First-principles data

formula	space group	case	method	remark	result
Cd6Zn2SSe7	P3m1	+3% biaxial strain in the (0001) plane	hybrid DFT (HSE06)	-	cell length a 4.365 angstrom; c-axis length 27.21 angstrom; density ρ 5.141 g/cm³; average nearest-neighbor distance 2.593 angstrom; shortest bond length from Cd to its first coordination sphere 2.552 angstrom; d_max from Cd to its first coordination shell 2.672 angstrom
triclinic Be1 Cd2 Hg2 Te5	P1	-	PET-OMat-S (machine-learned potential)	-	mean atomic volume 33.2 Å³/atom
tetragonal O1 S1 Te2 Zn4	P-42m	-	MS2	doubtful: it includes the strain energy of another functional's geometry	ΔE_mix vs. P-43m Zn4OS3 and P-43m Zn4OTe3 44.31 meV atom⁻¹
monoclinic Ag5 Sn1	C2	-1% isotropic strain within the (100) plane	hybrid DFT (HSE06)	doubtful: this method may have relaxed the cell to another structure than the given one	electronic density of states near the Fermi level (within about 0.2 eV) 0.222 states/eV per atom; ΔE vs. the undeformed cell 1.118 meV atom⁻¹; direction-averaged in-plane stress σip (positive for tension) -1.101 GPa
InSnSb	P3m1	+1.5% uniaxial strain along [0001]	SevenNet-0 (machine-learned potential)	-	wavenumber of the lowest-lying optical phonon at the Brillouin zone centre (negative if imaginary) 60.28 1/cm
BaSr3S4	Cmmm	-	PET-OMat-S+D3(BJ) (machine-learned potential)	-	mean atomic volume 28.3 Å³/atom
orthorhombic Ag1 Cu2 Pt4 Ti3	Pmmm	-	EAM (force field)	-	incompressibility 161 GPa
monoclinic La2 S1 Sb1	C2/m	-	hybrid DFT (HSE06)	-	calculated energy band gap 0.00 eV
LiYLuF7	Amm2	-	HSE12	-	calculated direct gap Eg,dir 8.790 eV
tetragonal YNbO4	-	-	hybrid DFT (HSE06)	-	formation energy from the elements -3.31 eV per atom
rhombohedral Se5 Sn7 Te2	R-3m	+6.75% shear deformation between [11-20] and [0001]	DFT-PBEsol	without LO-TO splitting	highest-frequency Γ mode without LO–TO splitting 163 1/cm
cubic Al1 Cu1 Ni1 Zr1	F-43m	+0.75% isotropic strain within the (001) plane	DFT (r2SCAN)	-	wavenumber of the lowest-lying optical phonon at the Brillouin zone centre (negative if imaginary) 116.9 1/cm
orthorhombic Ag3Sn	-	ε_biax = +2% in the (001) plane, all other strains zero	MACE-MPA-0 (machine-learned potential)	-	ΔE vs. the undeformed cell 6.180 meV atom⁻¹; direction-averaged in-plane stress σip (positive for tension) 2.431 GPa
WC-type MoP	-	-	DFT-PBEsol	-	product of resistivity and electron mean free path in the ab plane 12.39 10⁻¹⁶ Ω m²; ρλ figure of merit for c-axis transport 9.027 10⁻¹⁶ Ω m²
rhombohedral Ca1 Mg1 Te2	R-3m	-1.2% isotropic strain within the (0001) plane	DFT-PBEsol	-	ΔE vs. the undeformed cell 2.178 meV atom⁻¹; direction-averaged in-plane stress σip (positive for tension) -1.037 GPa
rhombohedral CNH6F	R3m	-	PBEsol+D3	-	calculated energy band gap 6.31 eV
CuTlTe2	I-42d	-1.5% biaxial strain in the (001) plane, other dimensions held	r2SCAN+SOC	-	electronic density of states near the Fermi level (within about 0.2 eV) 0.073 states/eV per atom; ΔE vs. the undeformed cell 4.480 meV atom⁻¹; direction-averaged in-plane stress σip (positive for tension) -1.552 GPa
orthorhombic N1 Ru2 Zr1	Cmmm	-	rMS-RPBEl	-	mean atomic volume 14.0 Å³/atom
rhombohedral Hg1 Se2 Te3 Zn4	R3m	-	DFT (r2SCAN)	-	cell length a 4.258 angstrom; c-axis length 52.52 angstrom; density ρ 6.058 g/cm³; average nearest-neighbor distance 2.580 angstrom
rhombohedral Mg1 Se2 Te3 Zn4	R3m	-	PET-OMat-S (machine-learned potential)	-	incompressibility 43 GPa
cubic Ag2 Sc1 Zn1	Fm-3m	-	DFT (r2SCAN)	-	formation energy from the elements -0.22 eV per atom
rhombohedral Hg3 Se2 Te2 Zn1	R3m	-	PET-MAD-S 1.6 (machine-learned potential)	-	VRH shear modulus G 14.41 GPa; Hill-averaged Young's modulus 38.96 GPa; elastic stiffness c11 63.36 GPa; elastic stiffness c12 32.25 GPa; elastic stiffness c13 30.88 GPa; elastic stiffness c33 81.13 GPa
tetragonal Mg1 Pt6 Ti1	P4/mmm	-	r2SCAN-L	-	mean atomic volume 15.4 Å³/atom
cubic Al1 F6 Sc1	Fm-3m	-	DFT (r2SCAN)	-	wavenumber of the lowest-lying optical phonon at the Brillouin zone centre (negative if imaginary) -35.75 1/cm